DFT results

At the DFT-r2SCAN level, RbCu2TaSe4 (space group Ama2) shows a r2SCAN high-frequency relative permittivity of 5.45.